Simulation summary

Formula  Case  Functional  Remark  Infrared intensity (per cell, field normal to the surface) [km/mol]
α-cristobalite SiO2(101) surface with 4.9 single silanol groups per nm²  band of the Zr-O stretch of OH bonded to Zr (the higher in wavenumber of 2 such; one mode per cell) at the reacting site before the step Zr-O-H* + Hf(NMe2)4 → Zr-O-Hf(NMe2)3* + HNMe2 (earlier: ZrCl4 binds at O-H and loses Cl as HCl, then H2O replaces the grafted group's Cl with OH, releasing HCl (three times)), 1.6 nm² surface cell  rev-vdW-DF2  not checked against measurements; less sure, as it couples to atoms that were held  67